Computed values

## gas-phase oxidative addition Ir(EtCp)(CO) + HCl → IrH(EtCp)Cl(CO)
PBE0-D3(BJ)//ωB97X-D3(BJ) results
remark: the same calculation in ωB97M-V missed its lab check on activation energies; strong spin-orbit coupling is left out
TS enthalpy relative to isolated reactants (triplet surface, T = 298 K): 2.5 kJ mol⁻¹